| formula | space group | theory | distance to the next valence band [eV] |
|---|---|---|---|
| scheelite-type ScVO4 | I41/a | r²SCAN | 0.00 |
| alpha-calcium silicon nitride | - | r²SCAN | 0.00 |
| ScTaCo2Bi2 | Pmn21 | r²SCAN | 0.13 |
| double perovskite Ba2CdWO6 | Fm-3m | r²SCAN | 0.00 |
| AcBS3 | Pna21 | r²SCAN | 0.00 |
| C13H9ClN2O4 | P-1 | r2SCAN+rVV10 | 0.04 |
| Pr2(I2O6)(IO3)4 | P21/c | r²SCAN | 0.00 |
| RbAc2PaS6 | R3 | r2SCAN+rVV10 | 0.11 |
| Rb2Au2ZrSe4 | C222 | r2SCAN+rVV10 | 0.28 |
| Na2TmSbTe4 | P2/m | r2SCAN+rVV10 | 0.85 |
| TlSr2SbO6 | P21/c | r²SCAN | 0.00 |
| ZrSi2O6 | C2/c | r²SCAN | 0.01 |
| RbPTeO5 | P-1 | r²SCAN | 0.01 |
| In3AlO6 | R-3 | r²SCAN | 0.05 |
| Ba11P10 | Immm | r2SCAN+rVV10 | 0.00 |
| SnGe2As4 | P-42m | r2SCAN+rVV10 | 0.15 |
| GaGeTe | R-3m | r2SCAN+rVV10 | 0.67 |
| Rb2PtHgH6 | P-3m1 | r2SCAN+rVV10 | 0.62 |
| CsTlPbF4 | I4mm | r²SCAN | 1.83 |
| thallium trichlorostannate | Cmcm | r2SCAN+rVV10 | 0.66 |
| Rb2KNaH4 | Cmcm | r²SCAN | 0.00 |
| AgBiGe2Se6 | C2/c | r2SCAN+rVV10 | 0.21 |
| Sr3Pd2O6 | C2/c | r²SCAN | 0.06 |
| HfSnO4 | I41/a | r²SCAN | 0.00 |
| RbY2InS4 | P-6m2 | r2SCAN+rVV10 | 0.87 |
| Sr3Cu2Cd2As4 | P-3m1 | r²SCAN | 0.00 |
| HfTeO5 | C2/c | r²SCAN | 0.19 |
| YVPt2Sn2 | Pmn21 | r²SCAN | 0.02 |
| BaSn(AsO4)2 | P-3 | r²SCAN | 0.00 |
| Cs2KNbPo4 | I-42m | r2SCAN+rVV10 | 0.00 |
| C12H20Ge2O2 | P21/c | r2SCAN+rVV10 | 0.00 |
| lead zirconate titanate 50/50 | Pm | r²SCAN | 0.00 |